DFT-r2SCAN run on SnPbCa2TeSe3 (Pmmm, #47) finished: rigidity modulus = 29 GPa, elastic modulus (E) = 73 GPa
DFT-r2SCAN run on Mn7Bi5O18 (P-1, #2) finished: rigidity modulus = 55 GPa, elastic modulus (E) = 144 GPa
r2SCAN+U run on Os2Mn4O9 (P-3c1, #165) finished: rigidity modulus = 58 GPa, elastic modulus (E) = 154 GPa
DFT-r2SCAN run on Li3MoO4(OH) (P-1) finished: rigidity modulus = 42 GPa, elastic modulus (E) = 104 GPa